Simulation summary

Task: estimate the HSE06 + Boltzmann transport with a constant relaxation time result for lanthanum ruthenium boride (LaRu3B2) (space group P6/mmm) (r2SCAN-relaxed structure) (remark: the same calculation in r2SCAN missed its lab check on Hall coefficients for a constant mean free path).
Answer: ordinary Hall coefficient R0 at 295 K in a weak field parallel to a (negative for electron-like carriers) 0.827 ×10⁻¹⁰ m³/C, low-field ordinary RH (295 K, H ∥ c) 0.111 ×10⁻¹⁰ m³/C and directionally averaged low-field Hall coefficient R0 at T = 295 K 0.588 ×10⁻¹⁰ m³/C

Q: What does PBEsol + Boltzmann transport with a constant relaxation time give for platinum telluride (PtTe) (space group R-3m) (r2SCAN-relaxed structure) (remark: the same calculation in r2SCAN missed its lab check on Hall coefficients for a constant mean free path; without dispersion, so weakly bound layers or chains may lie too far apart)?
A: The ordinary Hall coefficient R0 at 295 K in a weak field parallel to a (negative for electron-like carriers) is 1.66 ×10⁻¹⁰ m³/C, the low-field ordinary RH (295 K, H ∥ c) is 2.04 ×10⁻¹⁰ m³/C and the directionally averaged low-field Hall coefficient R0 at T = 295 K is 1.79 ×10⁻¹⁰ m³/C.

Q: What does r2SCAN + Boltzmann transport with a constant mean free path give for barium iridium phosphide (BaIrP) (space group P2_13) (r2SCAN-relaxed structure) (remark: this method missed its lab check)?
A: The ordinary low-field Hall coefficient RH at 295 K (negative for electrons) is 9.56 ×10⁻¹⁰ m³/C.

Q: What does PBEsol + Boltzmann transport with a constant mean free path give for barium zinc silicide (BaZnSi) (space group P6_3/mmc) (r2SCAN-relaxed structure) (remark: the same calculation in r2SCAN missed its lab check; the mean Hall coefficient's sign depends on the scattering that is assumed; so anisotropic that a polycrystal's value can lie far from the mean)?
A: The ordinary Hall coefficient R0 at 295 K in a weak field parallel to a (negative for electron-like carriers) is -16.4 ×10⁻¹⁰ m³/C, the low-field ordinary RH (295 K, H ∥ c) is 6.83 ×10⁻¹⁰ m³/C and the directionally averaged low-field Hall coefficient R0 at T = 295 K is -8.63 ×10⁻¹⁰ m³/C.